First-principles data

| Formula | Symmetry | System | Theory | Remark | Result |
|---|---|---|---|---|---|
| Sr2ScO3F | P4/nmm | (100) surface, 8.0 Å film | DFT (PBEsol) | - | ionization energy 4.60 eV |
| Ni₂B | Pnma | point defect Oᵢ⁰, 24 atoms/cell | DFT (PBEsol) | - | density of electronic states g(E) within roughly 0.4 eV on either side of the Fermi level 0.492 states/eV per atom |
| LiLa₂FeO₆ | R3̄ | point defect Ag_Fe, sublattice concentration 1/4 | PBEsol+DMFT | not the ground state | largest local d moment surviving at long times in the paramagnet 2.843 μB; maximum instantaneous local moment of a d shell 3.111 μB |
| TiNiP | Pnma | point defect Al_Ni, sublattice concentration 1/8 | DFT (r2SCAN) | - | substitution energy 1.48 eV |